Calculated properties

## Fm-3m Pt(100) on Pnma GeS(100)
r2SCAN+rVV10 results
shortest nearest-neighbor distance across the interface: 2.32 Å
interfacial dipole: 1.62 eV

## cubic RuAl(110) grown on γ-Sr$_{2}$GeSe$_{4}$(100), fit 2
r2SCAN+rVV10 results
shortest nearest-neighbor distance across the interface: 2.36 Å
interfacial dipole: 1.21 eV

## orthorhombic Co$_{2}$Si(100) grown on orthorhombic Gd$_{3}$GaO$_{6}$(110)
r2SCAN+rVV10 results
shortest nearest-neighbor distance across the interface: 1.83 Å
interfacial dipole: 1.55 eV

## cubic C(111) grown on hexagonal ZnO(0001)A
r2SCAN+rVV10 results
shortest nearest-neighbor distance across the interface: 1.35 Å

## Pm-3m YB6(110) on F-43m AlAs(100), fit 2
r2SCAN+rVV10 results
shortest nearest-neighbor distance across the interface: 2.10 Å
interfacial dipole: 1.17 eV

## rhombohedral LaAlO$_{3}$(01$\bar{1}$2) grown on cubic SrO(100)
r2SCAN+rVV10 results
shortest nearest-neighbor distance across the interface: 2.37 Å

## fcc Au(111) grown on trigonal AgScSe$_{2}$(10$\bar{1}$0)
r2SCAN+rVV10 results
shortest nearest-neighbor distance across the interface: 2.56 Å

## hexagonal NiSb(0001) grown on tetragonal ScVO$_{4}$(101)
r2SCAN+rVV10 results
shortest nearest-neighbor distance across the interface: 1.87 Å
interfacial dipole: 0.929 eV

## Fm-3m Pd(100) on P-3m1 Mg3Nb6O11(01-12)
r2SCAN+rVV10 results
shortest nearest-neighbor distance across the interface: 2.12 Å
interfacial dipole: 1.81 eV

## fcc Ag(100) grown on cubic CsAu(110), fit 2
r2SCAN+rVV10 results
shortest nearest-neighbor distance across the interface: 2.83 Å
interfacial dipole: 2.01 eV

## P-3m1 SrMg2Bi2(0001) on P3221 SiO2(10-11), fit 3
r2SCAN+rVV10 results
shortest nearest-neighbor distance across the interface: 1.84 Å

## tetragonal TiAl(001) grown on loellingite FeAs$_{2}$(101)
r2SCAN+rVV10 results
shortest nearest-neighbor distance across the interface: 2.37 Å
interfacial dipole: 0.0346 eV